transition-state theory on ωB97M-V//r2SCAN+rVV10 gives the reaction O-H* + Ru(dmpd)2 → O-Ru(dmpd)* + Hdmpd (Ru(dmpd)2 = bis(2,4-dimethylpentadienyl)ruthenium) on OH-terminated amorphous SiO2 (4.1 OH nm⁻²) (A = 1.45 nm², P = 10 Pa) (remark: not checked against measurements; one patch of a glass that a learned potential made; the slab has a lower form) a −kB d ln k_des/d(1/T) of the gaseous product at 250 °C of 1.43 eV and a log10(k_des/s⁻¹) of the gaseous product at 250 °C of 5.9.